Simulation summary

When the neutral H interstitial (Hᵢ) in LaCuOTe [P4/nmm, tetragonal] (simulation box of 32 atoms) is calculated with PBE, the largest displacement magnitude among host-lattice atoms is 0.375 angstrom.
When the neutral Cr self-interstitial (Crᵢ) in CrFeO₃ [R3̄, rhombohedral] (simulation box of 40 atoms) is calculated with PBEsol, the largest displacement magnitude among host-lattice atoms is 1.927 angstrom.
We ran rev-vdW-DF2 on the neutral H interstitial (Hᵢ) in ordered W₀.₅Mo₀.₅Se₂ [P6̄m2, hexagonal] (simulation box of 24 atoms) and found that its largest displacement magnitude among host-lattice atoms is 0.084 angstrom.
We ran PBEsol on a neutral H interstitial in α-cristobalite SiO2 [P41212] (24-atom cell) and found that its largest displacement magnitude among host-lattice atoms is 0.045 angstrom.